Calculated properties

Calculations on Sr4SnTe5 (I4/mmm, #139) with GW (G₀W₀@r²SCAN) yield a calculated least direct gap of 1.40 eV, a quasiparticle weight at valence top of 0.76, a quasiparticle weight at conduction bottom of 0.77, a calculated band gap with spin-orbit coupling of 1.26 eV and a calculated least direct gap with spin-orbit coupling of 1.26 eV.

With r²SCAN+rVV10, we obtain for C12H6CdF2N2O4 (C2/c, #15) an electron mass (at 10° from the normal to the bc plane) of 1.8 m_e, an electron mass (at 10° from c) of 3.0 m_e and an electron mass (along b) of 6.5 m_e.

With r²SCAN, we obtain for K5U2O4F9 (C2/c, #15) a nearest neighbours (U–O) of 1.82 Å, a nearest neighbours (U–F) of 2.25 Å and a nearest neighbours (K–F) of 2.52 Å.

With r²SCAN, we obtain for La4Co2Pd (I-42d, #122) a volume of 25.1 Å³ per atom.

Calculations on Cs3Li2Br3Cl2 (I4/mmm, #139) with r²SCAN+SOC yield a valence spin splitting of 0.00 meV, a valence spin splitting coefficient α of 0.00 eV Å, a conduction spin splitting of 0.00 meV and a conduction spin splitting coefficient α of 0.00 eV Å.

With r²SCAN+rVV10, we obtain for rock-salt scandium antimonide an absorption of a small sphere in water (400 to 700 nm) of 13 μm²/μm³ and an absorption of a small sphere in water (700 to 1350 nm) of 4.4 μm²/μm³.

Calculations on KPbFe2I8 (P1, #1) with r²SCAN+U+rVV10 shifted to the HSE06 gap yield a calculated onset above band gap of 0.08 eV, an onset of direct absorption at 10 per μm of 2.48 eV, a direct absorption at 589 nm of 7.1 per μm and an efficiency of an ideal solar cell 0.5 μm thick by direct absorption of 24.4 %.

Calculations on LaBiOSe2 (P4/nmm) with r²SCAN+rVV10 shifted to the HSE06 gap yield a refractive index at 589 nm (across c) of 3.38 and a refractive index at 589 nm (along c) of 3.53.

With r²SCAN+U, we obtain for Cu3WO6 (Pa-3, #205) a mean Bader charge (Cu) of 1.25 e, a mean Bader charge (W) of 3.14 e and a mean Bader charge (O) of -1.15 e.

Calculations on Nb5Mo4Au (P4/mmm) with r²SCAN yield a plasma frequency of 4.72 eV, a rms Fermi velocity of 4.02 ×10⁵ m/s, a resistivity times mean free path of 10.7 ×10⁻¹⁶ Ω m², a lowest plasma frequency of 4.42 eV, a highest plasma frequency of 4.85 eV and a resistivity times mean free path along best axis of 9.34 ×10⁻¹⁶ Ω m².

With r²SCAN, we obtain for YCo2GeB (I4mm, #107) a field gradient Vzz (Y) of -3.77 ×10²¹ V/m², a field gradient's asymmetry (Y) of 0.00, a field gradient Vzz (Co) of 1.63 ×10²¹ V/m², a field gradient's asymmetry (Co) of 0.17, a quadrupole coupling size (Co) of 16.6 MHz and a highest NQR line (Co) of 3.54 MHz.

Calculations on K3CaV2O8 (C2/m, #12) with r²SCAN yield a nearest neighbours (V–O) of 1.69 Å, a nearest neighbours (Ca–O) of 2.31 Å and a nearest neighbours (K–O) of 2.59 Å.

With r²SCAN shifted to the HSE06 gap, we obtain for BaY3F11 (P-1, #2) a refractive index at 589 nm (at 45° from b) of 1.55, a refractive index at 589 nm (at 45° from c) of 1.56 and a refractive index at 589 nm (at 15° from a) of 1.57.

Calculations on Y6SnP2Se3 (C2/m, #12) with r²SCAN yield a field gradient Vzz (Sn) of 1.91 ×10²¹ V/m², a field gradient's asymmetry (Sn) of 0.66, a field gradient Vzz (P) of 0.59 ×10²¹ V/m² and a field gradient's asymmetry (P) of 0.88.

With r²SCAN, we obtain for TiNi14Si (P4/mmm, #123) a density of 8.68 g/cm³.

Calculations on BiMnO4 (I41/a) with HSE06 yield a calculated least direct gap of 2.19 eV and a calculated band gap with spin-orbit coupling of 2.06 eV.